Calculated properties

WC predicts that the (101̄0) face of cadmium cyanamide in R3̄m, #166 (6.1 Å film) (remark: doubtful: it includes the strain energy of another functional's geometry) has an E_surf of 0.7 J/m^2. r2SCAN gives the (101) surface of Cs2TeCl4I2 in I4/mmm (12.5 Å film) an E_surf of 0.1 J/m^2. PET-OMAD-S (machine-learned potential) predicts that the (010) surface of YAgSnTe3 in P21/m (8.5 Å film) has an E_surf of 0.4 J/m^2. r2SCAN gives the (010) face of Ga₂Al₂NP₃ in Cm, #8 (5.5 Å film) an E_surf of 1.0 J/m^2. r2SCAN gives the (110) face of tin monoselenide in I4/mmm, #139 (9.1 Å film) an E_surf of 0.2 J/m^2. rMS-RPBEl predicts that the (110) face of intermetallic LiZrRhPb in F4̄3m, #216 (13.7 Å film) (remark: doubtful: it includes the strain energy of another functional's geometry) has an E_surf of 1.4 J/m^2. LDA gives the (100) surface of BaGa in I4/mmm (7.3 Å film) (remark: doubtful: it includes the strain energy of another functional's geometry) an E_surf of 0.8 J/m^2. LDA gives the (100) face of CdZn₄Se₄Te in Imm2, #44 (8.2 Å film) (remark: doubtful: it includes the strain energy of another functional's geometry) an E_surf of 0.4 J/m^2. PBEsol gives the (100) surface of V3Ru4Ni in I4/mmm (10.5 Å film) an E_surf of 2.8 J/m^2. HSE12 predicts that the (110) surface of TiMoAl4 in Imma (8.2 Å film) (remark: doubtful: it includes the strain energy of another functional's geometry) has an E_surf of 2.0 J/m^2. r2SCAN gives the (112̄0) face of Ti₄SiC₂Sb in P6̄m2, #187 (6.2 Å film) an E_surf of 1.9 J/m^2. PET-OMat-S (machine-learned potential) gives the (112̄0) face of intermetallic SrPtAl₂ in R3̄m, #166 (6.5 Å film) an E_surf of 1.0 J/m^2.